Simulation summary

With r2SCAN, we obtain for Li2Ca3AgPb3 (P-6m2, #187) a net spin moment of 0.00 μ_B/atom.

With rev-vdW-DF2, we obtain for hexagonal barium zirconium selenide (P6_3/mmc, #194) a net spin moment of 0.00 μ_B/atom.

Calculations on TlAsF4 (P21/m) with r2SCAN yield a net spin moment of 0.00 μ_B/atom.

Calculations on Co2Be3 (R-3m, #166) with r2SCAN (remark: the magnetic order is undecided) yield a net spin moment of 0.39 μ_B/atom.